First-principles data

trigonal Zn₆SSe₅ [P3m1, trigonal] / PBEsol / static dielectric constant κ: 10
Ca2AlGaSb2O10 [C2] / HSE06 / calculated direct gap Eg,dir: 4.649 eV
MgO2 [Pa-3], -3% uniaxial strain along [001] / MACE-MPA-0 (machine-learned potential) / mean atomic volume: 10 Å3/atom
chalcopyrite ZnSnN₂ [I4̄2d, tetragonal] / LDA (remark: without LO-TO splitting) / ω_max(Γ): 645 1/cm